Simulation summary

[ωB97M-V/SMD//B3LYP-D4 with no outer waters] aqueous [GaF(OH)(H2O)4]⁺ ion, singlet octahedral complex: Ga–F Wiberg bond index = 0.52, WBO(Ga–OH) = 0.66, lowest Wiberg index between gallium and an aqua ligand = 0.33, max. WBI(Ga–OH2) = 0.34
[ωB97M-V/SMD//B3LYP-D4 with no outer waters] aqueous [GaF2(H2O)4]⁺ ion, singlet octahedral complex: Ga–F Wiberg bond index = 0.53, WBI for the Ga–O_water bond = 0.35